TiN(111), with a full layer of O in the places of the next N, after adsorbing 3.2 Cl per nm², removal of one surface atom as TiCl(g), 0.93 nm² cell
functional: r2SCAN+rVV10
remark: not checked against measurements; a rebuilt layer, which a real surface needn't reach; an upper bound
ΔE_removal at the most favorable site found, with any ligands drawn from the surface: 7.80 eV

HF-dosed m-HfO2(-111), initially clean, at an uptake of 10.7 HF nm⁻², removal of one surface atom as H2O(g), in-plane supercell area: 1.31 nm2
functional: HSE06//r2SCAN+rVV10
remark: not checked against measurements; a rebuilt layer, which a real surface needn't reach; an upper bound
ΔE_removal at the most favorable site found, with any ligands drawn from the surface: 0.76 eV